1. Ta2Bi2N (space group P-3m1): r²SCAN volume 21.0 Å³ per atom
2. Al₃Pt₂Er (space group P6/mmm): r²SCAN volume 17.3 Å³ per atom